{"compound": "m-ZrO2", "system": "defect pair of a substitutional Ge impurity at the Zr site and a substitutional Nb impurity at the Zr site, charge +1, atom: O with 1 Ge at 1.93 Å, 1 Nb at 2.13 Å and 1 Zr at 2.20 Å, 1.9 Å from the defect", "method": "PBEsol ΔSCF on r²SCAN geometries", "remark": "such values missed their lab check", "O 1s core-level shift relative to the same site in the perfect crystal [eV]": 0.45, "ΔE_B(O 1s) relative to the perfect-crystal O site average [eV]": 0.23}
{"compound": "H/Ge(001)-(2×1)", "system": "reaction H* + H* → H2(g) (recombinative desorption) at neighbouring atoms of two dimers in one row (Ge-H and Si-H), 2.56 nm² cell", "method": "transition-state theory on RPBE//r²SCAN+rVV10", "remark": "r2SCAN+rVV10 missed its lab check on barriers", "log10(k/s⁻¹) at 300 °C": -1.3, "log10(k/s⁻¹) at 400 °C": 0.9, "log10(k/s⁻¹) at 500 °C": 2.6}
{"compound": "*N2H4 → *NH2NH + *H on C2H5*-precovered Ru(0001), 5.9 C2H5* nm⁻²", "system": "1.02 nm² cell", "method": "harmonic transition-state theory on r²SCAN+rVV10//rev-vdW-DF2", "remark": "the same calculation in rev-vdW-DF2 missed its lab check on clean surfaces' barriers; any barrier to entering the layer is left out", "log10 of the reactive sticking coefficient at 300 °C, neglecting site blocking by the layer": -2.7}
{"compound": "non-crystalline In–Ga–Zn oxide with [In]:[Ga]:[Zn] = 5:1:6", "system": "Zn atom (bonded to 4 O; 3.99 Å from the defect) at interstitial H (charge -1; as H on metal; nearest metals Zn at 1.6 Å, Zn at 1.9 Å, In at 2.0 Å, Zn at 2.2 Å and In at 3.4 Å)", "method": "HSE06 on r²SCAN geometries", "remark": "such values missed their lab check; a learned potential made the glass; usually not the lowest form at this charge", "zinc-67 quadrupolar coupling C_Q [MHz]": -21.5}
{"compound": "amorphous Si3N4 with 4.3 NH2/nm² and 4.3 NH/nm²", "system": "band of the antisymmetric N-H stretch of weakly hydrogen-bonded NH2 bonded to Si (one mode per cell) at the reacting site after the step N-H* + SiMe3(NMe2) → N-SiMe3* + HNMe2, 1.2 nm² cell", "method": "PBEsol", "remark": "one small patch, and a learned potential made the glass; the product may have lower forms", "d_avg of the bonds involved in the stretching mode [angstrom]": 1.027}
{"compound": "pristine Ag(111)", "system": "ordered monolayer of the thiol C11H25NS (R-SH → RS* + ½ H2, R = 11-aminoundecyl)", "method": "r²SCAN+rVV10 on rev-vdW-DF2 geometries", "remark": "this kind of calculation missed its lab check; without the metal adatoms that real thiolates bind", "most stable coverage by energy per molecule (among 3.97, 4.63 and 5.56) [molecules/nm²]": 3.97}
{"compound": "TiC", "space_group": "Fm-3m", "system": "substitutional Rh impurity at the Ti site", "method": "r2SCAN", "remark": "not checked against measurements", "heat of solution of rhodium (references: bulk Rh and bulk Ti) [eV]": 3.86}
{"compound": "a free-standing (101) film of 2 cation layers cut from tetragonal (P42/nmc) Hf0.5Zr0.5O2", "system": "indexed on a 3.6 × 3.6 × 5.2 Å cell, Hf and Zr in alternate planes, with 4 × (O replaced by 2 F) on each face per 45 Å² cell", "method": "r²SCAN+rVV10", "remark": "not checked against measurements; the film left that phase as it relaxed, and what it became depends on the search", "cation sublattice layer spacing L1–L2 (L1 at the face with the higher vacuum level E_vac) [angstrom]": 3.713}
{"compound": "OH-covered a-SiO2 with 4.1 OH sites per nm²", "system": "reaction (O)2GaMe* + H2O → (O)2Ga(OH)* + CH4 (co-reactant's ligand exchange; following O-H* + GaMe3 → O-GaMe2* + CH4 and then O-H* + O-GaMe2* → (O)2GaMe* + CH4; the grafted Ga is bonded to two O of the surface), 1.45 nm² cell", "method": "HSE06-D3(BJ)//r²SCAN+rVV10", "remark": "one patch of a glass that a learned potential made", "E_LUMO of the reacted slab vs. vacuum (any gas-phase product removed) [eV]": -1.92}
{"compound": "H-terminated Ge(111) (one H per surface Ge atom)", "system": "etch step (*Ge)SiCl3 + HCl(g) → *GeH + SiCl4(g) (HCl breaking the last Si-Ge back bond), 1.25 nm² cell", "method": "r²SCAN+rVV10", "remark": "its k-points omit Γ, so the gap may be too wide", "calculated energy gap E_g of the thin slab with its surface states prior to the reaction [eV]": 1.49, "calculated electronic gap of the thin slab model at the TS geometry, counting surface states [eV]": 1.20, "calculated gap between the highest occupied and lowest unoccupied levels of the thin slab, surface states included, after the step and loss of any gaseous product [eV]": 1.49}
{"compound": "amorphous In-Ga-Zn oxide (In:Ga:Zn = 1:2:1)", "system": "O atom (neighbours Ga at 1.82 Å (which has 4 O), Ga at 1.85 Å (4 O), In at 2.30 Å (4 O); 3.62 Å from the defect) at an O vacancy (charge 0; the missing O was bonded to 1 In and 3 Ga; nearest metals Ga at 1.4 Å, In at 2.0 Å, Ga at 2.3 Å, Ga at 2.6 Å and Ga at 3.5 Å)", "method": "r²SCAN with a full core hole", "remark": "such values missed their lab check; a learned potential made the glass", "defect-induced shift of the same atom's O K-edge onset [eV]": -0.41, "O K-edge XANES centroid shift (same atom, with defect minus without) [eV]": -0.08}
{"compound": "monoclinic Ga2O3", "system": "defect pair of a substitutional Zr impurity at the Ga site and the Ga vacancy, on the Ga site with 4 O neighbours at a mean 1.84 Å and the Ga site with 4 O neighbours at a mean 1.84 Å, net spin 1 μB at charge -1 and 0 μB at charge -2, in a metastable form at charge -1", "method": "DD-r²SCAN", "remark": "it has rearranged away from the named sites; one charge is never the lowest (negative U); the host also self-traps holes; from an extrapolated curve; such barriers missed their lab check, and real ones can be far lower", "classical hole capture barrier at charge -2 from the configuration coordinate diagram [eV]": 0.20}
{"compound": "InF3 surface with (01-12) orientation", "system": "ligand transfer F* + BCl3 → Cl* + BFCl2, which hands Cl to a top In atom (originally bonded to 6 F; already with 2 Cl in place of as many F), 1.17 nm² cell", "method": "RPBE//r²SCAN+rVV10", "remark": "not checked against measurements; other bonds change too; the product has a lower form", "reaction energy from the separated reactants to the separated products [eV]": 0.01, "reaction energy of the product desorption step [eV]": -0.12}
{"compound": "clean α-Al2O3(1-102) surface", "system": "Si atom (in C3H9Si; bonded to 3 C, and to O of the surface) of reacted SiMe3Cl (split into C3H9Si (on O) and Cl (on Al)), coverage 0.82 per nm²", "method": "r²SCAN ΔSCF on r²SCAN+rVV10 geometries", "remark": "not checked against measurements; other products may be lower", "Si 2p3/2 XPS chemical shift vs. Si bonded to 3 C and one Cl in gas-phase TMCS [eV]": -0.47, "initial-state component of the Si 2p3/2 core-level shift (CLS) with respect to Si bonded to 3 C and Cl in the free SiMe3Cl molecule [eV]": 0.38, "relaxation contribution to the Si 2p3/2 BE shift relative to Si bonded to 3 C and Cl in the free SiMe3Cl molecule [eV]": -0.85}
{"compound": "single Ti adatom on a free-standing 2H-WSe2 monolayer biaxially strained by −2% (compressive)", "method": "rev-vdW-DF2", "remark": "the same atoms are lower as another defect; such values missed their lab check", "trap level E_t − E_v (+/0) [eV]": 0.67, "trap depth E_c − E_t (+/0) [eV]": 0.87, "ε(+1/0) vs. vacuum [eV]": -4.56, "trap level E_t − E_v (0/−) [eV]": 1.63, "trap depth E_c − E_t (0/−) [eV]": -0.08, "ε(0/-1) vs. vacuum [eV]": -3.61}
{"compound": "4H-SiC", "space_group": "P63mc", "system": "defect pair of a substitutional Ga impurity at the Si site and a substitutional Mg impurity at the Si site, 4H polytype, charge -1, spin 1, on the hexagonal site of Si and the quasi-cubic site of Si, about C1 symmetry, nucleus: C with 3 Si at 1.82 to 1.84 Å and 1 Mg at 2.10 Å, 3.33 Å from the atom with the most spin", "method": "HSE06", "remark": "the ground state is unsure", "¹³C hyperfine A-tensor eigenvalue closest to zero [MHz]": 3.44, "A(¹³C) principal value (second largest in magnitude) [MHz]": 4.54, "¹³C hyperfine tensor eigenvalue with the largest absolute value [MHz]": 16.9, "core polarisation term of the ¹³C isotropic HFCC [MHz]": -5.21}
{"compound": "non-crystalline In–Ga–Zn oxide with [In]:[Ga]:[Zn] = 3:2:1", "system": "O atom (bonded to 2 In and 1 Ga; 3.32 Å from the defect) at an O vacancy holding one H (charge -1; as H on metal; the missing O was bonded to 1 In, 1 Ga and 2 Zn; nearest metals Ga at 1.8 Å, Zn at 2.1 Å, In at 2.4 Å, Zn at 2.7 Å and Ga at 3.2 Å)", "method": "r2SCAN", "remark": "such values missed their lab check; a learned potential made the glass; it may ionize in a larger cell; metals trap two of the electrons, and in HSE06 such forms are almost never as stable as charge +1", "¹⁷O quadrupole coupling constant (C_Q) [MHz]": 3.96, "EFG tensor asymmetry": 0.43}
{"compound": "diffusion of the interstitial B along the (112)[1-10] symmetric tilt grain boundary in C11b WSi2", "method": "RPBE", "remark": "not checked against measurements; a path might leave an antisite behind", "migration barrier E_m, [1-10] direction [eV]": 2.51, "migration barrier E_m, [11-1] direction [eV]": 2.01, "lowest-direction migration energy relative to bulk [eV]": 0.62, "migration barrier in the easiest direction minus the bulk's, plus the segregation energy [eV]": -1.26}
{"compound": "gaseous WO2(NMe2)", "system": "name: (dimethylamido)dioxotungsten", "method": "binary-encounter-Bethe (BEB) theory on G0W0 levels//ωB97X-D3(BJ)", "remark": "not checked against measurements", "total electron-impact ionization cross section at 70 eV [Å²]": 15.9, "total electron-impact ionization cross section at 100 eV [Å²]": 15.8, "total electron-impact ionization cross section at 200 eV [Å²]": 13.0, "total electron-impact ionization cross section at 500 eV [Å²]": 7.84, "total electron-impact ionization cross section at 1000 eV [Å²]": 4.81}
{"compound": "ScF3(100) at its sixfold site", "system": "reaction ScI2* + F* + HI(g) → ScI3* + HF(g) at a top Sc atom (originally bonded to 6 F), 1.62 nm² cell", "method": "r²SCAN+rVV10", "remark": "not checked against measurements; a state may be metastable", "reaction energy for uptake of the ligand [eV]": 0.88}
{"compound": "AlN", "system": "substitutional W impurity at the Al site, net spin 2 μB at charge +1 and 3 μB at charge 0", "method": "r2SCAN", "remark": "the spin is unsure", "configuration coordinate displacement ΔQ for the +1/0 transition [amu^½ Å]": 4.05, "max. atomic displacement, +1/0 [angstrom]": 0.27}
{"compound": "N2 on Rh(111) in the presence of preadsorbed Cp (1.9 × 10¹⁴ cm⁻²)", "system": "1.57 nm² cell", "method": "rev-vdW-DF2", "remark": "this method missed its lab check on clean surfaces; the clean surface's cell may differ in width", "change in E_ads with respect to the pristine surface (positive = less strongly bound) [eV]": 0.01}
{"compound": "TaN", "space_group": "P-6m2", "system": "one Cl atom captured by the Ta monovacancy, Cl next to 6 N and 7 Ta", "method": "RPBE on rescaled r²SCAN geometries", "remark": "not checked against measurements; the small cell strains the interstitial, raising its energy", "binding energy E_b between the vacancy and the Cl interstitial (zero-point vibrations omitted, positive if binding is favourable) [eV]": 5.41, "zero-point-corrected vacancy binding energy E_bind of interstitial Cl (ZPE from r2SCAN, positive when binding is favorable) [eV]": 5.44}
{"compound": "NiAl", "space_group": "Pm-3m", "system": "in tension along [221], other stresses relaxed", "method": "r2SCAN", "remark": "past the first instability in r2SCAN", "min. phonon freq. (10% tensile strain, small-supercell q-points, excl. Γ acoustic modes, imaginary if < 0) [THz]": -0.40, "min. phonon freq. (12.5% tensile strain, small-supercell q-points, excl. Γ acoustic modes, imaginary if < 0) [THz]": -1.90, "min. phonon freq. (15% tensile strain, small-supercell q-points, excl. Γ acoustic modes, imaginary if < 0) [THz]": -2.57, "min. phonon freq. (17.5% tensile strain, small-supercell q-points, excl. Γ acoustic modes, imaginary if < 0) [THz]": -3.04}